Simulation summary

ZnCN₂ (R3̄m) / HSEsol / theoretical direct gap E_g,dir 4.551 eV
Ag2InAlTe4 (I-4) / rev-vdW-DF2 / theoretical max. energy gap near E_F 0.499 eV / theoretical highest occupied to lowest unoccupied eigenvalue gap 0.499 eV